Simulation summary

SrAg2SnS3Se (space group P2) / GW (G0W0 from r²SCAN) / calculated band gap 1.11 eV
Y5HfN6 (space group C2/m), at 15 GPa / DFT-PBEsol / density of states within about 0.4 eV of the Fermi level 0.115 states/eV per atom
Pb4CdTe5 (space group C2/m), at 1.5 GPa / DFT-HSE06 / longest distance from Cd to its first shell of neighbours 3.090 Å / change in volume -3.159 %
MnRhIr6 (space group Fmmm) / DFT-PBEsol / magnetic moment 0.24 μB/atom
GeO2 (germanium oxide) (space group I4/m) / GLLB-SC / calculated band gap 5.33 eV [lab value: GeO2 (amorphous): optical gap 5.63 eV]
Gd6Cu2ZnAg3 (space group I4mm) / SevenNet-l3i5 (machine-learned potential) / volume 23.6 Å³/atom
Al5P2AsSb2 (space group R3m), ordered, space group R3m, 14% unlike pairs / N12 / calculated band gap 0.47 eV
PbSnSSe (space group Pmm2) / r²SCAN+rVV10 / lattice constant a 4.190 Å / lattice constant b 4.236 Å / lattice constant c 11.75 Å / density 6.960 g/cm³ / mean distance to the nearest neighbour 2.698 Å
CrPt9Ag2 (space group P4/mmm) / MACE-MPA-0 (machine-learned potential) / lowest optical phonon at the zone centre (negative if imaginary) 51.13 cm⁻¹
HfZr3Pb2As2 (space group P3m1) / rev-vdW-DF2 / density of states within about 0.4 eV of the Fermi level 0.666 states/eV per atom
La2Y3LuO9 (space group P3m1), -1.6% biaxial strain in the (10-10) plane / DFT-r2SCAN / calculated smallest direct gap 4.427 eV
Sn2Pb2SeTe3 (space group Cmmm), at 1 GPa / DFT-HSE06 / volume 31.4 Å³/atom